Calculated properties

polycrystalline hcp Ru interconnect line with a 1 nm nonconducting liner, 2:1 depth:width trench, 295 K, diffuse surface scattering, grain length = wire width / LAK + a Boltzmann-Landauer line model (remark: not checked against measurements; some of the line model's inputs missed their lab checks; the functionals differ widely on the bulk resistivity; the grain boundaries' resistance may not be converged) / resistance per unit length for a 8 nm wide trench 2920 Ω/μm / resistance per unit length for a 10 nm wide trench 1440 Ω/μm / resistance per unit length for a 15 nm wide trench 441 Ω/μm / resistance per unit length for a 20 nm wide trench 204 Ω/μm / resistance per unit length for a 50 nm wide trench 22.1 Ω/μm / resistance per unit length for a 12 nm wide trench 832 Ω/μm